Computed values

compound  case  functional  remark  result
(101) surface of α-cristobalite SiO2 with 4.9 Q³ silanols/nm²  band of the torsion of OH bonded to Si (one mode per cell) at the reacting site after the step O-H* + Hf(OEt)4 → O-Hf(OEt)3* + EtOH, simulation cell of 1.6 nm²  r2SCAN+rVV10  not checked against measurements; the product may have lower forms  infrared intensity (per cell, field normal to the surface) 2.6 km/mol
clean Si(001)-(2×1) surface  band of the antisymmetric deformation of CH3 bonded to Ge (2 modes per cell) at the reacting site after the step GeH3CH3(g) → GeH2CH3* + H* (at the two atoms of one dimer (bare Si and bare Si)), simulation cell of 2.4 nm²  PBEsol  not checked against measurements; the product may have lower forms; rough, from few k-points  infrared intensity (per cell, summed over both in-plane directions) 35 km/mol
bare ruthenium (0001) substrate  band of the bend of CH bonded to two C and N (mixed with the rock of CH3 bonded to C; the lower in wavenumber of 2 such; 2 modes per cell) at the reacting site after the step SiH3(NiPr2) → SiH3* + NiPr2*, simulation cell of 1.0 nm²  r2SCAN+rVV10  not checked against measurements; the product may have lower forms  infrared intensity (per cell, field normal to the surface) 0.2 km/mol
hydroxylated α-Al2O3(0001), with 15.3 bridging OH per nm²  band of the O-H stretch of hydrogen-bonded OH bonded to three Al (one mode per cell) at the reacting site after the step O-SiMe3* + Al2Me6 → O-Al2Me5* + SiMe4 (earlier: SiMe3(NMe2) binds at O-H and loses NMe2 as HNMe2), 1.4 nm² cell  PBEsol  not checked against measurements; the product may have lower forms  infrared intensity (per cell, field normal to the surface) 3.4 km/mol
hydroxylated monoclinic HfO2(-111), with 2.3 terminal OH and 2.3 bridging OH per nm²  band of the symmetric C-H stretch of CH3 bonded to C (one mode per cell) at the reacting site after the step O-H* + AlEt3 → O-AlEt2* + C2H6, 1.3 nm² cell  rev-vdW-DF2  not checked against measurements; the product may have lower forms  infrared intensity (per cell, field normal to the surface) 2.0 km/mol
amorphous InGaZnO4 slab bearing 6.9 OH per square nanometer of surface  band of the bend of OH bonded to Ga and In (the 2nd highest in wavenumber of 4 such; one mode per cell) at the reacting site before the step O-H* + WF6 → O-WF5* + HF, simulation cell of 1.2 nm²  rev-vdW-DF2  not checked against measurements; one small patch, and a learned potential made the glass  infrared intensity (per cell, field normal to the surface) 6.6 km/mol
β-Si3N4(0001) with 6.0 NH2 and 6.0 NH per nm²  band of the C-C stretch of CH3 bonded to C (mixed with the rock of CH3 bonded to C; bend of CH bonded to two C and Ru; one mode per cell) at the reacting site after the step N-H* + Ru(EtCp)(dmpd) → N-Ru(EtCp)* + Hdmpd (dmpd = 2,4-dimethylpentadienyl), 1.5 nm² cell  rev-vdW-DF2  not checked against measurements; the product may have lower forms  infrared intensity (per cell, field normal to the surface) 0.4 km/mol
bare Ir(111)  band of the rock of CH3 bonded to C (mixed with the wag of CH2 bonded to C and Zn; the 2nd highest in wavenumber of 3 such; one mode per cell) at the reacting site after the step ZnEt2 → ZnEt* + Et*, 1.0 nm² cell  r2SCAN+rVV10  not checked against measurements; noisy force constants; the product may have lower forms  infrared intensity (per cell, field normal to the surface) 49 km/mol